interstitial oxygen at the (113)[11̄0] Σ11 symmetric tilt grain boundary of fluorite NiSi₂, 1 solute atom per 0.72 nm² by DFT-r2SCAN (remark: not checked against measurements; it's nearly two separate defects in one place) -> most negative segregation energy from an interstitial site in bulk NiSi₂ (negative if segregation is favoured) -1.93 eV